{"compound": "GaAl₃As₂Sb₂", "space_group": "Pm", "method": "PET-OMAD-S+D3(BJ) (machine-learned potential)", "bulk modulus B [GPa]": 62}
{"compound": "Sc₄AsS₂", "space_group": "P2₁/m", "method": "r²SCAN+D3(BJ)", "density of states within about 0.4 eV of the Fermi energy [states/eV per atom]": 0.544}
{"compound": "GdAuSn(101̄0) surface", "space_group": "P6₃mc", "system": "12.1 Å thick film", "method": "DFT-PBEsol", "average nearest-neighbor distance [Å]": 2.851, "slab thickness between the outermost nuclei [Å]": 11.02, "shortest interatomic contact [Å]": 2.758}
{"compound": "Ga₂Al₄N₃As₃", "space_group": "P3m1", "system": "neutral point defect As_N (next to 4 Al), supercell size: 36 atoms", "method": "DFT (r2SCAN)", "density of states within about 0.4 eV of the Fermi energy [states/eV per atom]": 0.061}
{"compound": "Ca2Ag4ZnAl3", "space_group": "P-4m2", "system": "Li substituting for Ag (site 3 of 3), 1 in 16", "method": "hybrid DFT (HSE06)", "remark": "doubtful: the cells may differ in a second way, such as a distortion that only some of them made, so their differences needn't come from the stated change", "density of states within about 0.4 eV of the Fermi energy [states/eV per atom]": 0.407}
{"compound": "NiCu", "space_group": "I41/amd", "system": "(001) surface, 12.2 Å film", "method": "hybrid DFT (HSE06)", "density of states within about 0.2 eV of the Fermi energy [states/eV per atom]": 0.174, "spin polarisation near the Fermi level [%]": -8.74, "largest local spin magnetic moment μ_spin [μ_B]": 0.946}
{"compound": "Cs2ScCl5", "space_group": "P4/mmm", "system": "Se substituting for Cl (6-fold site), 1 in 20", "method": "DFT (r2SCAN)", "theoretical largest energy gap near the Fermi level [eV]": 2.991, "theoretical energy separation between the highest filled and lowest empty states [eV]": 0.000}
{"compound": "TlAsS₂", "space_group": "P1̄", "system": "nanosheet, 2 layers thick", "method": "DFT (LDA)", "electron affinity χ [eV]": 3.93}
{"compound": "OsHCl₆", "space_group": "C2/m", "method": "DFT (LDA)", "remark": "doubtful", "enthalpy of formation [eV/atom]": -0.88}
{"compound": "ordered In₀.₂Al₀.₈Sb(100) surface", "space_group": "I4̄", "system": "14.8 Å thick film", "method": "DFT-PBEsol", "average nearest-neighbor distance [Å]": 2.695, "slab thickness between the outermost nuclei [Å]": 13.73, "shortest interatomic contact [Å]": 2.636}
{"compound": "MnAu₄Ag(101) surface", "space_group": "P4/mmm", "system": "9.4 Å thick film", "method": "DFT-PBEsol", "remark": "not the ground state", "net magnetization [μB/atom]": 0.69}
{"compound": "Sr₂Ag", "system": "thin film exposing the (101) face, approx. thickness 10 Å, Ba instead of the outermost Sr", "method": "SOGGA", "density of states within about 0.2 eV of the Fermi energy [states/eV per atom]": 0.944}
{"compound": "Sr2CaAu", "space_group": "Pnma", "system": "(010) surface, 10.3 Å film", "method": "r²SCAN+SOC", "density of states within about 0.2 eV of the Fermi energy [states/eV per atom]": 0.888}
{"compound": "Y6Ge2BiTe3", "space_group": "C2/m", "system": "neutral Bi-on-Te antisite (site 1 of 2), 36-atom cell", "method": "DFT-PBEsol", "remark": "doubtful: it relaxed to a cell whose proportions differ from the given one's by over 8%", "density of states within about 0.4 eV of the Fermi energy [states/eV per atom]": 0.216}
{"compound": "Ca₂Ta₂O₇(110) surface", "space_group": "C2/m", "system": "16.3 Å thick film", "method": "HSE12+SOC", "electron affinity χ [eV]": 1.79}
{"compound": "NbSeO₅", "space_group": "P1", "system": "point defect Sc_Nb (6-fold site), 1 of 4 replaced", "method": "hybrid DFT (HSE06)", "substitutional energy [eV]": 0.32}
{"compound": "Fe5Ni", "system": "(010) film, about 15 Å thick ({110} on the underlying cubic axes)", "method": "DFT (r2SCAN)", "remark": "not the ground state; doubtful: the result may owe much to the strain of another method's geometry", "net magnetization [μB/atom]": 2.35}
{"compound": "Hf₂PtAl₂", "space_group": "P4/mbm", "system": "neutral point defect v_Al, 40-atom supercell, referenced to the pure elements", "method": "DFT (r2SCAN)", "E_form [eV]": 2.66}
{"compound": "ordered GeS₀.₂₅Te₀.₇₅", "space_group": "Cm", "system": "neutral point defect v_Te (site 1 of 4), supercell size: 32 atoms", "method": "hybrid DFT (HSE06)", "theoretical largest energy gap near the Fermi level [eV]": 0.615, "theoretical energy separation between the highest filled and lowest empty states [eV]": 0.615}
{"compound": "CaIr₂RhAl₄", "space_group": "R3̄m", "system": "point defect Ru_Ir, 12.5% Ru-doped", "method": "hybrid DFT (HSE06)", "density of states within about 0.4 eV of the Fermi energy [states/eV per atom]": 0.148}
{"compound": "Au₅AgGa", "space_group": "P4/mmm", "system": "neutral point defect v_Ag, 28-atom supercell, referenced to the pure elements", "method": "DFT (r2SCAN)", "E_form [eV]": 0.62}
{"compound": "La₂NBi(100) surface", "space_group": "P4/nmm", "system": "7.2 Å thick film", "method": "BEEF-vdW", "remark": "doubtful: it includes the strain energy of another functional's geometry", "surface energy [J/m2]": 0.87}
{"compound": "MgTi₂Sn", "space_group": "P4/mmm", "system": "point defect Pb_Mg, 25% Pb-doped", "method": "hybrid DFT (HSE06)", "density of states within about 0.4 eV of the Fermi energy [states/eV per atom]": 0.550}
{"compound": "BaZn₂Al(112̄0) surface", "space_group": "R3m", "system": "4.3 Å thick film", "method": "DFT (r2SCAN)", "surface energy [J/m2]": 0.71}